Q: What does r²SCAN on r²SCAN+rVV10 geometries give for the reaction Si-C + H2 → Si-H + H-C of one molecule with one Si-C bond in amorphous SiC:H with a hydrogen content of 42 at.% (simulation cell Si₄₀C₄₄H₆₀) (at one 1.94 Å bond picked for a low transition state, with the attacked Si bonded to 3 C and 1 Si, and the leaving C to 1 H and 3 Si at angles of 105°, 111° and 112° to the bond) (remark: barely checked against measurements; the glass is a bond-switching model; other bonds change too; probably about 0.2 eV too low, to judge by coupled cluster on molecules)?
A: The transition-state energy (relative to the free gas and the empty glass) is 2.09 eV and the activation barrier (from the molecule's lowest state beside the bond) is 1.26 eV.

Task: estimate the PBEsol ΔSCF on r²SCAN+rVV10 geometries result for a surface Si atom (bonded to 3 O, and to C of the adsorbate; 1.7 Å below the adsorbate-free surface's top heavy atom) beside reacted GaMe (split into GaHO (with OH from the slab, with no bond to the surface) and CH3 (on Si)) on SiO₂(101) (α-cristobalite, single SiOH: 4.9 nm⁻²) (coverage 0.61 per nm²) (remark: its lab check passed, but had no case like this; other products may be lower).
Answer: core-level Si 2p3/2 binding energy (from the vacuum level of the adsorbate-free surface, calibrated to one measured line) 107.70 eV and core-level Si 2p3/2 binding-energy shift (relative to the substrate's own line) -0.70 eV

Q: What does r²SCAN+rVV10 give for MoF6 adsorbed on Co(0001), with a full layer of H in fcc hollows (coverage 1.19 per nm², intact)?
A: The shortest nonbonded distance from adsorbate F to surface Co is 3.06 Å and the largest change in Mo-F bond length on adsorption is 0.045 Å.

Task: estimate the DLPNO-CCSD(T)/CBS//B3LYP-D4 plus ωB97M-V/SMD solvation result for splitting of Si(OSiH₃)₃–CH₃ (a cluster mimicking low-k organosilica) at the Si–C bond by HF under aqueous conditions (3 further explicit waters, etchant at 1 mol/L, direct path with no adduct) (remark: this method missed its lab check).
Answer: Gibbs energy of the reactant complex relative to the separated reactants (25 °C) 34.7 kJ/mol, Gibbs energy of the transition state relative to the separated reactants (Si-F forms, Si-C breaks and 4 H transfers, 25 °C) 187.1 kJ/mol and Gibbs energy of the product complex relative to the separated reactants (25 °C) -72.5 kJ/mol

Q: What does rev-vdW-DF2 give for cyclo[CCCHCHCHCH]* → CCHCHCHCHC* on Ru(0001)?
A: The C-C distance in the transition state (breaking bond) is 2.00 Å, the magnitude of the transition state's imaginary frequency (rigid slab) is 383 cm-1, the net Bader charge on the adsorbate in the transition state is -0.69 e and the zero-point correction to the forward barrier is -0.09 eV.

Q: What does HSE06 give for Ta on Si's site in Si2ON2 (space group Cmc21) (remark: this method missed its lab check on levels)?
A: The zero phonon line (hole capture at charge 0) is 3.76 eV, the relaxation energy (hole capture at charge 0) is 0.96 eV, the mean phonon energy (hole capture at charge 0) is 99 meV, the lower bound on the Huang Rhys factor (hole capture at charge 0) is 9.7, the classical barrier to nonradiative capture (hole capture at charge 0) is 2.03 eV and the emission peak if radiative (hole capture at charge 0) is 2.80 eV.

Q: What does r2SCAN give for a Zn atom (bonded to 4 O; 2.00 Å from the defect) at an O vacancy (charge +2; the missing O was bonded to 2 In and 1 Zn; nearest metals Zn at 2.0 Å, In at 2.5 Å, In at 2.6 Å, Zn at 2.8 Å and Zn at 3.0 Å) in a-InGaZnO₄ (cooling rate 270 K/ps) (remark: such values missed their lab check; a learned potential made the glass; includes a lasting rearrangement of the glass)?
A: The quadrupole coupling C_Q of ⁶⁷Zn is 12.3 MHz and the field-gradient asymmetry η is 0.58.

Q: What does r²SCAN + harmonic transition-state theory give for interstitial H diffusion in TiC (space group Fm-3m) (no tunneling, under 1 bar of H2, as if the solution stayed dilute and no compound formed) (remark: not checked against measurements)?
A: The log10 of the permeability in atoms/(m s) (100 °C) is -0.6, the log10 of the permeability in atoms/(m s) (400 °C) is 8.4 and the log10 of the permeability in atoms/(m s) (800 °C) is 12.6.

Q: What does ωB97M-V//ωB97X-D3(BJ) give for the gas-phase dissociation Ti(allyl)Cl3⁺ (rearranged) → Ti(allyl)Cl2⁺ + Cl (remark: not checked against measurements)?
A: The dissociation energy at 0 K is 2.57 eV.

Task: estimate the LAK result for HfTe₃ (space group P2₁/m) (r2SCAN structure, axes b < a < c) (remark: without dispersion, so weakly bound layers or chains may lie too far apart).
Answer: mean Fermi velocity 6.33 ×10⁵ m/s

Task: estimate the r²SCAN+rVV10//rev-vdW-DF2 result for CH₃N(CH₂)CH₃(ads) → CH₃N(CH₂)CH₂(ads) + H(ads) on IrAl(110) with mixed Al/Ir termination (remark: the same calculation in rev-vdW-DF2 missed its lab check).
Answer: activation barrier from the adsorbed reactant 0.43 eV

Task: estimate the r²SCAN ΔSCF on HSE06 geometries result for the mean line of the regular Si atoms inside the amorphous SiO2 in a stack of 4H-SiC(1-100) with an overlayer of SiO₂ (remark: one small model of the interface; the frozen core made Si's shifts 12% too large in test molecules; includes this model's interface dipole).
Answer: core-level Si 2p binding-energy shift (relative to the mean line inside the 4H-SiC) 2.68 eV

Task: estimate the PBEsol on r²SCAN geometries result for Mg migration by the vacancy mechanism in NiAl (space group Pm-3m) (on Al's site, paired with a vacancy of Al) (remark: not checked against measurements; an upper bound; activation energies built on it missed their lab check).
Answer: migration barrier (in all three dimensions) 2.07 eV and top of the highest hop in which the guest moves (above the lowest guest-vacancy pair) 1.66 eV

Q: What does harmonic transition-state theory on r²SCAN+rVV10//rev-vdW-DF2 give for the reaction Hf(NH)Br2* → HfBr2* + NH* on Hf/N-terminated HfN(100) (remark: the same calculation in rev-vdW-DF2 missed its lab check on barriers; the program warned about an electronic state)?
A: The log10 of the forward rate constant in s⁻¹ (200 °C) is -9.3, the log10 of the forward rate constant in s⁻¹ (300 °C) is -5.4, the log10 of the forward rate constant in s⁻¹ (400 °C) is -2.6 and the log10 of the backward rate constant in s⁻¹ (300 °C, per site at unit coverages) is 6.9.

Task: estimate the harmonic transition-state theory on optB88-vdW//rev-vdW-DF2 result for the reaction Mo(PhEt)* + O* → Mo* + cyclo[C(CH2CH3)(O)CHCHCHCHCH]* on Mo(110) (PhEt: ethylbenzene) (remark: the same calculation in rev-vdW-DF2 missed its lab check on barriers; the saddle is only one stage's, and another may be higher; the barrier may be far too high, as the path may not begin at the reactant's lowest pose; DFT didn't follow the whole path).
Answer: log10 of the forward rate constant in s⁻¹ (200 °C, per site at unit coverages) -18.2, log10 of the forward rate constant in s⁻¹ (300 °C, per site at unit coverages) -12.9, log10 of the forward rate constant in s⁻¹ (400 °C, per site at unit coverages) -9.1 and log10 of the backward rate constant in s⁻¹ (300 °C, per site at unit coverages) 3.5

Task: estimate the r²SCAN on HSE06 geometries result for Hᵢ in beta-Si₃N₄ (space group P6₃/m) (charge 0, spin 1/2, about C3h symmetry, nucleus: N with 3 Si at 1.74 Å, 2.44 Å from the atom with the most spin, mean of 3 alike) (remark: this charge is never the stable one; in a test radical the isotropic part was over 25% off the all-electron value).
Answer: isotropic ¹⁴N hyperfine coupling a 6.28 MHz and axial ¹⁴N hyperfine coupling b (A∥ = a + 2b) 3.00 MHz